Calculated properties

MgO, Ti on the Mg site neighboring N on the O site, charge +1, C4v symmetry by PBEsol at r2SCAN's lattice => N–Ti bond length at the defect 1.813 Å